Computed values

formula; space group; case; theory; remark; result
wurtzite AlN with Sc on 25% of the cation sites; -; (0001) film at +2% biaxial strain, one quasi-random Al36Sc12N48 cell; PBEsol; the same calculation in r2SCAN+rVV10 missed its lab check; "ion-clamped dielectric constant perpendicular to c 5.25; high-frequency relative permittivity ε_∞ along c 5.57"
bare amorphous InGaZnO4; -; "surface Ga atom (bonded to 3 O, and to F of the adsorbate; 1.1 Å below the adsorbate-free surface's top heavy atom) beside intact adsorbed MoF6, coverage 0.86 per nm²"; PBEsol ΔSCF on r2SCAN+rVV10 geometries; "its lab check passed, but had no case like this; one small patch, and a learned potential made the glass; partly dissociated, with a bond stretched by over 18%; its calibration, in a metal, may not carry over; a bond of the surface opens"; Ga 2p3/2 XPS binding energy referred to the vacuum level of the surface before adsorption and calibrated to a single measured peak 1123.76 eV
Be-doped rock-salt MgO (1 Be replacing Mg in 16 formula units); -; (111) epitaxial film at a biaxial misfit strain of 0%, R3m phase, pseudocubic axes chosen so that a ≤ b ≤ c; r2SCAN+rVV10; "this method missed its lab check; r2SCAN+rVV10 missed a lab check of how strain shifts anatase's soft mode"; "soft-mode frequency along the a axis 414 cm-1; soft-mode frequency along the b axis 414 cm-1; frequency of the soft mode polarized along c 414 cm-1; Δε_soft/ε_ion along a 0.20; fraction of the b-axis ionic permittivity due to the soft mode 0.28; soft-mode fraction of the ionic dielectric constant along c 0.20"
the aqueous cleavage of the Si-H bond of SiH(SiH3)2-H (a cluster model of silicon) by water; -; 4 further explicit waters, in pure water, an alternative to the lowest path found, direct path with no adduct; ωB97M-V/C-PCM//B3LYP-D4; this method missed its lab check; Gibbs free energy barrier at 25 °C (largest rise from the reactants or any preceding minimum) 142.9 kJ/mol
cubic BAs; F-43m; interstitial Cr, neutral; r²SCAN; -; isotropic on-site force constant of Cr 19.2 eV/Å²
Ni₂CaSi₂; I4/mmm, #139; r2SCAN-relaxed structure; LAK; -; "a-axis ρ₀λ figure of merit in the constant-mean-free-path approximation 8.74 ×10⁻¹⁶ Ω m²; product of bulk resistivity and electron mean free path for current along c, with constant mean free path 11.5 ×10⁻¹⁶ Ω m²; resistivity scaling figure of merit ρλ (constant-λ approximation, from orientation-averaged σ) 9.49 ×10⁻¹⁶ Ω m²"
amorphous-phase In₂O₃; -; "O atom (neighbours In at 2.13 Å (which has 5 O), In at 2.15 Å (6 O), In at 2.51 Å (6 O), In at 2.54 Å (6 O); 1.97 Å from the defect) at an O vacancy (charge +2; the missing O was bonded to 4 In; nearest metals In at 2.0 Å, In at 2.4 Å, In at 2.5 Å, In at 2.7 Å and In at 3.2 Å)"; r2SCAN with a full core hole; "such values missed their lab check; a learned potential made the glass; includes a lasting rearrangement of the glass"; "shift in the O K-edge absorption threshold with respect to the same atom without the defect -0.03 eV; centre-of-gravity shift of the O K-edge absorption spectrum with respect to the same atom in the defect-free cell -0.52 eV"
Ge-substituted Hf₀.₅Zr₀.₅O₂ with the tetragonal P42/nmc structure and an Ge cation fraction of 6.25%; -; lattice-matched to the polar phase's (111) plane under -1% biaxial strain, own minimum-energy orientation, cation disorder from a single Hf₁₅Zr₁₅Ge₂O₆₄ SQS; LDA; "not checked against measurements; the tetragonal cell is distorted, and is tetragonal only on average"; average high-frequency dielectric constant ε_∞ 5.27